Simulation summary

- Y4As2Se3 in P-6m2: r²SCAN shear modulus (Hill average) 24.95 GPa, Young's modulus (Hill average) 65.78 GPa, elastic constant C11 106.2 GPa, elastic constant C12 55.79 GPa, elastic constant C13 26.96 GPa, elastic constant C33 112.4 GPa
- tetragonal Cs2SnClI5 in I4mm, no. 107: revPBE volume 53.5 Å³/atom
- monoclinic Au9InSn2 in P2, no. 3: r²SCAN volume 18.9 Å³/atom
- orthorhombic Ba2YInSe5 in Cmc21, no. 36, +0.5% biaxial strain in the (001) plane: GGA-PBEsol mean electron mass 0.20 m_e
- ordered MoSe0.5S1.5, two-dimensional structure, +2.4% uniaxial strain along a shortest lattice vector, other dimensions held: GGA-PBE (remark: doubtful) electron affinity 4.15 eV
- orthorhombic CdHgPBr in Pmm2, no. 25: GGA-PBEsol theoretical band gap 0.91 eV
- monoclinic HfWO4 in Pc, no. 7, +2% uniaxial strain along [001]: GGA-PBEsol longest distance from W to its first shell of neighbours 2.175 Å
- tetragonal FePt2Pd in P4/mmm, no. 123: GGA-PBEsol (remark: not the ground state) theoretical band gap 0.00 eV